Computed values

compound  space group  case  method  remark  result
tetragonal Nb-Mo-Pt-Ru compound NbMo₄Pt₂Ru  No. 115  -  HSE06  -  softest optical mode frequency at q = 0 (negative if unstable) 99.61 1/cm
trigonal Co₂SiGe₂  No. 164  -  HSE06  without LO-TO splitting  highest optical phonon frequency at Γ 322 1/cm
hexagonal Ag-Sn compound Ag₅Sn  No. 189  +2% biaxial strain in the (0001) plane  PET-OMat-S (machine-learned potential)  -  softest optical mode frequency at q = 0 (negative if unstable) 46.45 1/cm
Sc6InN7  Immm  -  HSE06  -  calculated VBM–CBM gap 1.41 eV
GeSiC  Imm2  +3% uniaxial strain along [100]  vdW-DF3-opt2  -  average volume per atom 14.6 Å³/atom
tetragonal scandium aluminum nitride (ScAlN₂)  No. 115  at 3 GPa  B3LYP  -  calculated lowest direct band-gap energy E_dir 4.725 eV
cubic lithium rubidium telluride (LiRbTe)  No. 216  -  PBEsol  doubtful: the cell is unstable against strain in DFT  elastic constant C11 27.67 GPa; elastic constant C12 11.02 GPa; elastic constant C44 -20.67 GPa
orthorhombic GaAlSrPo₄  No. 23  -  HISS  -  calculated lowest direct band-gap energy E_dir 1.525 eV; hole effective mass (harmonic mean over directions) 0.203 m₀; G_VRH 14.29 GPa; Young's modulus (Voigt–Reuss–Hill average) 35.93 GPa; VRH Poisson's ratio 0.257; speed of sound (longitudinal, polycrystalline) 2.543 km/s
rhombohedral ZnMg₃S₃Te  No. 160  -  r2SCAN  -  softest optical mode frequency at q = 0 (negative if unstable) 81.98 1/cm
orthorhombic V-Cr-Pt compound VCrPt₄  No. 47  +3% uniaxial strain along [010]  HSE06  doubtful: the cells may be in different spin or electronic states, so their differences needn't come from the stated change  average volume per atom 15.0 Å³/atom
trigonal Al₂PAs  No. 156  +1.5% uniaxial strain along [0001]  LDA  -  average volume per atom 21.4 Å³/atom
tetragonal Mg-Zr-Zn compound MgZrZn  No. 129  -  r2SCAN  -  formation energy from the elements -0.14 eV/atom